DFT results

Q: What does PBE give for LaLuO3 [P3m1] (remark: without LO-TO splitting)?
A: The ω_max(Γ) is 513 cm^-1.

Q: What does HSE06@PBE give for ordered Mg₀.₅Zn₀.₅Al₂O₄ [F-43m, No. 216]?
A: The calculated minimum direct band gap is 6.382 eV.

Q: What does PBEsol give for magnesium scandium sulfide thiospinel (-1.5% (001) biaxial strain)?
A: The theoretical density is 2.745 g/cm^3, the mean nearest-neighbour (NN) spacing is 2.464 Å, the min. Mg–1NN distance is 2.428 Å, the maximum distance from Mg to its first-shell neighbors is 2.428 Å and the perpendicular strain ε⊥ along the (001) normal is 1.993 %.

Task: estimate the rev-vdW-DF2 result for ordered Ge₀.₂₅Si₀.₇₅C [Pmm2, No. 25].
Answer: volume 11.4 Å³/atom

Task: estimate the PBEsol result for Sr₆CN₂Te [P4/mmm, No. 123].
Answer: volume 25.3 Å³/atom

Task: estimate the r2SCAN result for a free-standing 2D crystal of WReS₄ (uniaxially strained in-plane by +2%, normal to a shortest lattice vector, remaining dimensions unchanged).
Answer: work function Φ 4.54 eV

Task: estimate the MACE-MPA-0 (machine-learned potential) result for Au₂CuSn [Pmm2, No. 25].
Answer: volume 18.3 Å³/atom

Q: What does PBE give for 2H-aluminum monophosphide (under uniaxial strain of +3% in the [1-100] direction, other dimensions fixed)?
A: The ΔE vs. the undeformed cell is 8.501 meV per atom and the uniaxial stress (tension positive) is 4.278 GPa.

Task: estimate the AM05 result for ordered Ge₀.₇₅Si₀.₂₅ [P3m1, No. 156] (+2.4% (0001) biaxial strain).
Answer: average in-plane normal stress (+ tensile, − compressive) 3.667 GPa

Task: estimate the PBEsol result for Na3VO4 [I-42m] (+0.8% biaxial strain in the (001) plane).
Answer: lowest optical phonon frequency at Γ (imaginary shown as negative) 134.2 cm^-1, average high-frequency dielectric constant 2.677, static refractive index n(0) averaged over directions 1.636 and optical anisotropy Δn (ne − no) -0.005

Task: estimate the LAK result for Cd₂TiSnO₆ [R3, No. 146] (+1% (0001) biaxial strain).
Answer: CBM effective mass 0.37 m₀

Q: What does PBEsol give for B2 RuSc [Pm-3m]?
A: The bulk elastic modulus is 158 GPa.

Task: estimate the PBEsol result for YSc₄N₅ [C2/m, No. 12] (under biaxial strain of +2% in the (001) plane, other dimensions fixed).
Answer: ΔE vs. the undeformed cell 13.33 meV per atom and average in-plane normal stress (+ tensile, − compressive) 9.001 GPa

Task: estimate the PET-OMat-S (machine-learned potential) result for ordered CdSe₀.₅Te₀.₅ [R-3m, No. 166].
Answer: volume 26.3 Å³/atom

Task: estimate the PBE0 result for ordered WS₀.₅Se₁.₅ [P-6m2, No. 187].
Answer: calculated Eg 1.69 eV

Q: What does PBE give for NiV₂S₄ [C2/m, No. 12]?
A: The unit-cell parameter a is 12.20 Å, the lattice parameter b is 3.229 Å, the c-axis length is 5.853 Å, the theoretical density is 4.627 g/cm^3, the mean nearest-neighbour (NN) spacing is 2.331 Å and the cell angle beta (conventional cell) is 116.0 deg.